Calculated properties

AlH$_{2}$(CH$_{3}$CH(CH$_{3}$)O) surface species on Al-terminated Al$_{3}$Ti(110) | rev-vdW-DF2 | d(C–O) in the adsorbate 1.46 Å | largest Al-H bond length inside the adsorbate 1.83 Å
Al(CH3CH(CH2)CH3)2(dmap) adsorbed on Al-terminated θ-CuAl2(001), dmap: 1-dimethylamino-2-propoxide | rev-vdW-DF2 | d(C–O) in the adsorbate 1.45 Å | largest C-N bond length inside the adsorbate 1.49 Å
TaCp(CO)2 adsorbed on Al-terminated Al3Ta(110) | rev-vdW-DF2 (remark: some starts fell apart, so it may be short-lived) | d(C–O) in the adsorbate 1.25 Å
MoHCp(CO) adsorbed on Mo(110) | rev-vdW-DF2 | d(C–O) in the adsorbate 1.34 Å | d(Mo–H) in the adsorbate 1.90 Å